{"compound": "SnZnTeO₆", "space_group": "P321, #150", "method": "r2SCAN meta-GGA", "vibrational free energy F_vib at T = 50 K [meV atom⁻¹]": 72, "vibrational free energy F_vib at T = 100 K [meV atom⁻¹]": 70, "vibrational free energy F_vib at T = 200 K [meV atom⁻¹]": 62, "vibrational free energy F_vib at T = 298 K [meV atom⁻¹]": 47, "vibrational free energy F_vib at T = 600 K [meV atom⁻¹]": -34, "vibrational free energy F_vib at T = 1000 K [meV atom⁻¹]": -196}
{"compound": "W3MoTe6Se2", "space_group": "P-6m2", "method": "r²SCAN+rVV10", "vibrational free energy F_vib at T = 50 K [meV atom⁻¹]": 29, "vibrational free energy F_vib at T = 100 K [meV atom⁻¹]": 24, "vibrational free energy F_vib at T = 200 K [meV atom⁻¹]": 4, "vibrational free energy F_vib at T = 298 K [meV atom⁻¹]": -27, "vibrational free energy F_vib at T = 600 K [meV atom⁻¹]": -167, "vibrational free energy F_vib at T = 1000 K [meV atom⁻¹]": -411}
{"compound": "NiCu₂GeO₄", "space_group": "P2/m, #10", "method": "r²SCAN+U", "vibrational free energy F_vib at T = 50 K [meV atom⁻¹]": 67, "vibrational free energy F_vib at T = 100 K [meV atom⁻¹]": 65, "vibrational free energy F_vib at T = 200 K [meV atom⁻¹]": 56, "vibrational free energy F_vib at T = 298 K [meV atom⁻¹]": 39, "vibrational free energy F_vib at T = 600 K [meV atom⁻¹]": -49, "vibrational free energy F_vib at T = 1000 K [meV atom⁻¹]": -220}
{"compound": "ThAgTlSe₃", "space_group": "Cmcm, #63", "method": "r²SCAN+rVV10", "vibrational free energy F_vib at T = 50 K [meV atom⁻¹]": 17, "vibrational free energy F_vib at T = 100 K [meV atom⁻¹]": 8, "vibrational free energy F_vib at T = 200 K [meV atom⁻¹]": -24, "vibrational free energy F_vib at T = 298 K [meV atom⁻¹]": -67, "vibrational free energy F_vib at T = 600 K [meV atom⁻¹]": -245, "vibrational free energy F_vib at T = 1000 K [meV atom⁻¹]": -541}
{"compound": "BaB₂S₄", "space_group": "Cc, #9", "method": "r2SCAN meta-GGA", "vibrational free energy F_vib at T = 50 K [meV atom⁻¹]": 64, "vibrational free energy F_vib at T = 100 K [meV atom⁻¹]": 60, "vibrational free energy F_vib at T = 200 K [meV atom⁻¹]": 47, "vibrational free energy F_vib at T = 298 K [meV atom⁻¹]": 25, "vibrational free energy F_vib at T = 600 K [meV atom⁻¹]": -78, "vibrational free energy F_vib at T = 1000 K [meV atom⁻¹]": -269}
{"compound": "BiN₂F₅", "space_group": "Immm, #71", "method": "r²SCAN+rVV10", "vibrational free energy F_vib at T = 50 K [meV atom⁻¹]": 57, "vibrational free energy F_vib at T = 100 K [meV atom⁻¹]": 51, "vibrational free energy F_vib at T = 200 K [meV atom⁻¹]": 30, "vibrational free energy F_vib at T = 298 K [meV atom⁻¹]": 0.0, "vibrational free energy F_vib at T = 600 K [meV atom⁻¹]": -132, "vibrational free energy F_vib at T = 1000 K [meV atom⁻¹]": -363}
{"compound": "Au₂PrSi₂", "space_group": "I4/mmm, #139", "method": "r2SCAN meta-GGA", "vibrational free energy F_vib at T = 50 K [meV atom⁻¹]": 29, "vibrational free energy F_vib at T = 100 K [meV atom⁻¹]": 23, "vibrational free energy F_vib at T = 200 K [meV atom⁻¹]": -1, "vibrational free energy F_vib at T = 298 K [meV atom⁻¹]": -35, "vibrational free energy F_vib at T = 600 K [meV atom⁻¹]": -184, "vibrational free energy F_vib at T = 1000 K [meV atom⁻¹]": -440}
{"compound": "ZnPt₅P", "space_group": "P4/mmm, #123", "method": "r2SCAN meta-GGA", "vibrational free energy F_vib at T = 50 K [meV atom⁻¹]": 26, "vibrational free energy F_vib at T = 100 K [meV atom⁻¹]": 20, "vibrational free energy F_vib at T = 200 K [meV atom⁻¹]": -3, "vibrational free energy F_vib at T = 298 K [meV atom⁻¹]": -38, "vibrational free energy F_vib at T = 600 K [meV atom⁻¹]": -187, "vibrational free energy F_vib at T = 1000 K [meV atom⁻¹]": -445}